Computed values

[r²SCAN] tetragonal Zr4Sn3SiTe4 in P-42m, tetragonal: formation energy per atom = -0.8 eV atom⁻¹